Simulation summary

Task: estimate the PBEsol on HSE06 geometries result for V_N–Mn_Ga in wurtzite GaN (spin-3/2 center with charge +2, near-Cs symmetry) (remark: may be spin-contaminated).
Answer: net unpaired spin on all gallium atoms combined -0.25 electrons, net unpaired spin on all manganese atoms combined 3.29 electrons and net unpaired spin on all nitrogen atoms combined -0.05 electrons